AuMgCu2 [P4/mmm]
functional: LAK
average volume per atom: 15.2 A^3/atom